Simulation summary

crystal; symmetry; system; theory; remark; result
Y2PdPb; P21/m; -; DFT-r2SCAN; -; "density ρ 7.902 g/cc; average nearest-neighbor distance 2.961 angstrom; cell length a 6.142 angstrom; cell length b 4.433 angstrom; unit-cell edge length c 8.109 angstrom; β (conventional cell) 110.7 °"
Cs3TaSeTe3; R3m, #160; -; PET-OMat-S (machine-learned potential); without LO-TO splitting; highest Γ-point phonon frequency 274 cm⁻¹
YTiBr6; Fm-3m, #225; -; DFT (LDA); -; net spin moment 0.12 μB/atom
BeCd3TeS3; Amm2, #38; on the lattice of BeHg3TeS3; DFT-r2SCAN; -; "energy at which optical absorption first reaches 10 per micrometre 3.155 eV; 589 nm reflectivity 20.72 %; refractive index at a wavelength of 589 nm 2.663; extinction coefficient k at 589 nm 0.133; refractive index at a wavelength of 193 nm 2.072; extinction coefficient k at 193 nm 1.829"